Calculated properties

r2SCAN run on La2SiN3 (space group #64) finished: EFG Vzz (Si) = -1.41 ×10²¹ V/m², Si quadrupolar asymmetry parameter ηQ = 0.21